First-principles data

1. OH adsorbed on β-Si3N4(10-10) with 4.5 NH2 and 4.5 NH per nm², coverage 0.76 per nm², intact: r2SCAN+rVV10 (remark: at best metastable, as a reacted form is lower in r2SCAN+rVV10; a bond of the surface opens) shortest bond from adsorbate O to surface Si 1.64 Å, d_min(H···N) for O-H···N hydrogen bonds donated by the adsorbate 1.67 Å, largest change in O–H bond distance upon adsorption 0.026 Å